Simulation summary

At the PET-MAD-S 1.6 (machine-learned potential) level, WMo2N3 (P-6m2) shows a K0 of 296 GPa.
According to PBE, Li2MgAg4Zn (R-3m) has a K0 of 59 GPa.
At the EAM (force field) level, Fe2Co3Ag3 (P4mm) shows a K0 of 138 GPa.
According to PET-OMAD-S (machine-learned potential), ordered Sr0.5Ca0.5 (Pm-3m) has a K0 of 14 GPa.
According to PET-OMat-S+D3(BJ) (machine-learned potential), BiSbSeTe2 (C2/m) has a K0 of 30 GPa.
At the PBEsol level, AuCuSn2 (P-3m1) shows a K0 of 93 GPa.
According to SevenNet-0 (machine-learned potential), zinc-blende germanium carbide (F-43m) has a K0 of 166 GPa.
At the MACE-MPA-0 (machine-learned potential) level, Y2Sc3N5 (Immm) shows a K0 of 187 GPa.